First-principles data

When a single Mg adatom at a B step (with a triangular microfacet) of Cu(111) is calculated with transition-state theory on RPBE with r2SCAN+rVV10's prefactor (remark: the same calculation in r2SCAN+rVV10 missed its lab check on barriers), the rate per path of hopping along the step's foot (25 °C) is 4.5e+09 s⁻¹, the rate per path of hopping along the step's foot (100 °C) is 1.6e+10 s⁻¹ and the rate per path of hopping along the step's foot (250 °C) is 7.1e+10 s⁻¹.
When a single Co atom adsorbed at a close-packed step of Pt(100) is calculated with transition-state theory on r2SCAN+rVV10 (remark: this method missed its lab check on barriers), the rate per path of hopping along the step's foot (25 °C) is 13 s⁻¹, the rate per path of hopping along the step's foot (100 °C) is 2900 s⁻¹, the rate per path of hopping along the step's foot (250 °C) is 1.4e+06 s⁻¹ and the rate per path of hopping along the step's foot (400 °C) is 4.2e+07 s⁻¹.
We ran transition-state theory on r2SCAN+rVV10 on a single Ti adatom at a B step (with a triangular microfacet) of Ir(111) (remark: this method missed its lab check on barriers) and found that its rate per path of hopping along the step's foot (25 °C) is 360000 s⁻¹, its rate per path of hopping along the step's foot (100 °C) is 8.3e+06 s⁻¹, its rate per path of hopping along the step's foot (250 °C) is 2.9e+08 s⁻¹ and its rate per path of hopping along the step's foot (400 °C) is 2.1e+09 s⁻¹.
When a single W atom adsorbed at a close-packed step of Nb(110) is calculated with transition-state theory on RPBE with PBEsol's prefactor (remark: the same calculation in r2SCAN+rVV10 missed its lab check on barriers; the adatom is metastable, as it's lower once it enters or rearranges the surface; the slab's magnetism may be an artefact), the rate per path of hopping along the step's foot (25 °C) is 8400 s⁻¹, the rate per path of hopping along the step's foot (100 °C) is 390000 s⁻¹, the rate per path of hopping along the step's foot (250 °C) is 3.1e+07 s⁻¹ and the rate per path of hopping along the step's foot (400 °C) is 3.4e+08 s⁻¹.
When a single Ag adatom at an A step (with a square microfacet) of Hf(0001) is calculated with transition-state theory on PBEsol (remark: the same calculation in r2SCAN+rVV10 missed its lab check on barriers), the rate per path of hopping along the step's foot (25 °C) is 1.1e+07 s⁻¹, the rate per path of hopping along the step's foot (100 °C) is 1.3e+08 s⁻¹, the rate per path of hopping along the step's foot (250 °C) is 2.1e+09 s⁻¹ and the rate per path of hopping along the step's foot (400 °C) is 9.7e+09 s⁻¹.
When a single Au adatom at an A step (with a square microfacet) of Mg(0001) is calculated with transition-state theory on PBEsol with r2SCAN+rVV10's prefactor (remark: the same calculation in r2SCAN+rVV10 missed its lab check on barriers; the adatom is metastable, as it's lower once it enters or rearranges the surface), the rate per path of hopping along the step's foot (25 °C) is 1000 s⁻¹, the rate per path of hopping along the step's foot (100 °C) is 77000 s⁻¹, the rate per path of hopping along the step's foot (250 °C) is 1.1e+07 s⁻¹ and the rate per path of hopping along the step's foot (400 °C) is 1.6e+08 s⁻¹.
We ran transition-state theory on r2SCAN+rVV10 on a single Pd adatom at a close-packed step of Al(100) (remark: this method missed its lab check on barriers) and found that its rate per path of hopping along the step's foot (25 °C) is 55 s⁻¹, its rate per path of hopping along the step's foot (100 °C) is 8100 s⁻¹, its rate per path of hopping along the step's foot (250 °C) is 2.4e+06 s⁻¹ and its rate per path of hopping along the step's foot (400 °C) is 5.7e+07 s⁻¹.